- Zr2NbPd (space group P4/mmm), (110) surface, 9.5 Å film: GGA-PBEsol density of states within about 0.2 eV of the Fermi level 1.276 states/eV per atom